Calculated properties

| Compound | Space group | Theory | Result |
|---|---|---|---|
| hexagonal BiTaSe$_2$ | P$\bar{6}$m2 | r2SCAN+rVV10 | signed spin polarisation of the current (majority +, minority −) 0.00 %; v$_F$ (rms) 9.14 10⁵ m/s; minimum directional plasma frequency 1.62 eV; ρλ product 21.7 10⁻¹⁶ Ω m²; product of bulk resistivity and mean free path along the most favourable axis 15.6 10⁻¹⁶ Ω m²; ρ × λ (worst-case axis) 98.5 10⁻¹⁶ Ω m² |
| monoclinic PtZn$_4$ | Cm | r2SCAN | signed spin polarisation of the current (majority +, minority −) 0.00 %; minimum directional plasma frequency 4.44 eV; maximum directional plasma frequency ω$_p$,max 5.35 eV; ρλ product 18.1 10⁻¹⁶ Ω m²; product of bulk resistivity and mean free path along the most favourable axis 15.2 10⁻¹⁶ Ω m²; ρ × λ (worst-case axis) 20.2 10⁻¹⁶ Ω m² |
| YPd | Cmcm | r2SCAN | signed spin polarisation of the current (majority +, minority −) 0.00 %; minimum directional plasma frequency 3.63 eV; maximum directional plasma frequency ω$_p$,max 5.78 eV; ρλ product 12.4 10⁻¹⁶ Ω m²; product of bulk resistivity and mean free path along the most favourable axis 8.7 10⁻¹⁶ Ω m²; ρ × λ (worst-case axis) 22.5 10⁻¹⁶ Ω m² |
| hexagonal AgCd$_3$ | P6$_3$/mmc | r2SCAN | signed spin polarisation of the current (majority +, minority −) 0.00 %; minimum directional plasma frequency 7.87 eV; maximum directional plasma frequency ω$_p$,max 7.98 eV; ρλ product 11.4 10⁻¹⁶ Ω m²; product of bulk resistivity and mean free path along the most favourable axis 11.3 10⁻¹⁶ Ω m²; ρ × λ (worst-case axis) 11.5 10⁻¹⁶ Ω m² |
| PrPaNi2In | Cmmm | r2SCAN | signed spin polarisation of the current (majority +, minority −) 0.00 %; minimum directional plasma frequency 2.77 eV; maximum directional plasma frequency ω$_p$,max 3.39 eV; ρλ product 17.3 10⁻¹⁶ Ω m²; product of bulk resistivity and mean free path along the most favourable axis 14.7 10⁻¹⁶ Ω m²; ρ × λ (worst-case axis) 21.6 10⁻¹⁶ Ω m² |
| monoclinic Au$_6$Sn$_5$ | C2/c | r2SCAN | signed spin polarisation of the current (majority +, minority −) 0.00 %; minimum directional plasma frequency 4.33 eV; maximum directional plasma frequency ω$_p$,max 4.70 eV; ρλ product 18.1 10⁻¹⁶ Ω m²; product of bulk resistivity and mean free path along the most favourable axis 17.5 10⁻¹⁶ Ω m²; ρ × λ (worst-case axis) 18.9 10⁻¹⁶ Ω m² |
| tetragonal Hf$_2$CN | I4$_1$/amd | r2SCAN | signed spin polarisation of the current (majority +, minority −) 0.00 %; minimum directional plasma frequency 5.20 eV; maximum directional plasma frequency ω$_p$,max 6.69 eV; ρλ product 12.2 10⁻¹⁶ Ω m²; product of bulk resistivity and mean free path along the most favourable axis 10.8 10⁻¹⁶ Ω m²; ρ × λ (worst-case axis) 16.4 10⁻¹⁶ Ω m² |
| orthorhombic Cu$_3$GaS$_4$ | Pmn2$_1$ | r2SCAN | signed spin polarisation of the current (majority +, minority −) 0.00 %; minimum directional plasma frequency 2.46 eV; maximum directional plasma frequency ω$_p$,max 3.32 eV; ρλ product 18.2 10⁻¹⁶ Ω m²; product of bulk resistivity and mean free path along the most favourable axis 14.0 10⁻¹⁶ Ω m²; ρ × λ (worst-case axis) 26.1 10⁻¹⁶ Ω m² |
| tetragonal HfTe | P4/nmm | r2SCAN+D4 | signed spin polarisation of the current (majority +, minority −) 0.00 %; v$_F$ (rms) 3.43 10⁵ m/s; unscreened plasma frequency along a 2.78 eV; ω$_p$,b 2.78 eV; c-axis plasma frequency 2.09 eV; minimum directional plasma frequency 2.09 eV |
| orthorhombic CuTa$_4$Te$_4$ | Pbam | r2SCAN | signed spin polarisation of the current (majority +, minority −) 0.00 %; minimum directional plasma frequency 0.89 eV; maximum ω$_p$ along any direction with the r2SCAN meta-GGA 3.23 eV; ρλ product 26.9 10⁻¹⁶ Ω m²; product of bulk resistivity and mean free path along the most favourable axis 11.1 10⁻¹⁶ Ω m²; ρ × λ (worst-case axis) 111.1 10⁻¹⁶ Ω m² |
| hexagonal Mg$_2$NTe | P6$_3$/mmc | r2SCAN | signed spin polarisation of the current (majority +, minority −) 0.00 %; minimum directional plasma frequency 0.15 eV; maximum directional plasma frequency ω$_p$,max 6.91 eV; ρλ product 17.0 10⁻¹⁶ Ω m²; product of bulk resistivity and mean free path along the most favourable axis 11.3 10⁻¹⁶ Ω m²; v$_F$ (rms) 9.85 10⁵ m/s |
| orthorhombic yttrium tritelluride | Cmcm | r2SCAN+rVV10 | signed spin polarisation of the current (majority +, minority −) 0.00 %; v$_F$ (rms) 14.60 10⁵ m/s; minimum directional plasma frequency 0.62 eV; ρλ product 20.6 10⁻¹⁶ Ω m²; product of bulk resistivity and mean free path along the most favourable axis 13.4 10⁻¹⁶ Ω m²; maximum directional plasma frequency ω$_p$,max 7.43 eV |
| rhombohedral Tm$_7$S$_9$ | R$\bar{3}$ | r2SCAN | signed spin polarisation of the current (majority +, minority −) 0.00 %; minimum directional plasma frequency 1.82 eV; maximum directional plasma frequency ω$_p$,max 4.13 eV; ρλ product 26.7 10⁻¹⁶ Ω m²; product of bulk resistivity and mean free path along the most favourable axis 19.5 10⁻¹⁶ Ω m²; ρ × λ (worst-case axis) 98.8 10⁻¹⁶ Ω m² |
| tetragonal TiNiCu$_2$ | I4/mmm | r2SCAN | signed spin polarisation of the current (majority +, minority −) 0.00 %; minimum directional plasma frequency 2.23 eV; maximum directional plasma frequency ω$_p$,max 4.59 eV; ρλ product 12.7 10⁻¹⁶ Ω m²; product of bulk resistivity and mean free path along the most favourable axis 9.3 10⁻¹⁶ Ω m²; ρ × λ (worst-case axis) 45.6 10⁻¹⁶ Ω m² |
| TaMo | P4/nmm | r2SCAN | signed spin polarisation of the current (majority +, minority −) 0.00 %; minimum directional plasma frequency 7.06 eV; maximum directional plasma frequency ω$_p$,max 7.61 eV; ρλ product 7.3 10⁻¹⁶ Ω m²; product of bulk resistivity and mean free path along the most favourable axis 7.0 10⁻¹⁶ Ω m²; ρ × λ (worst-case axis) 8.2 10⁻¹⁶ Ω m² |
| Be2GaN | P63/mmc | r2SCAN | signed spin polarisation of the current (majority +, minority −) 0.00 %; minimum directional plasma frequency 3.30 eV; maximum directional plasma frequency ω$_p$,max 7.39 eV; ρλ product 12.3 10⁻¹⁶ Ω m²; product of bulk resistivity and mean free path along the most favourable axis 9.8 10⁻¹⁶ Ω m²; ρ × λ (worst-case axis) 25.3 10⁻¹⁶ Ω m² |